With LDA, we obtain for CoNi3Al4 [#229] (remark: doubtful) an excess enthalpy over a mechanical mixture of Pm-3m CoAl and Pm-3m NiAl of 17.32 meV per atom.